Crystal & Symmetry & Case & Theory & Lowest Γ-point phonon frequency excluding acoustic modes (imaginary reported as negative) [cm⁻¹] & Average ε_∞ & n_∞ (orientational average) & expt. \\
\hline
Al4CO4 & Cmc21 & -2% uniaxial strain along [010] & r²SCAN+D3(BJ)-ATM & 160.3 & 3.155 & 1.776 & unstrained Al4CO4 (orthorhombic): refractive index 1.985 (at 589 nm, least principal value) \\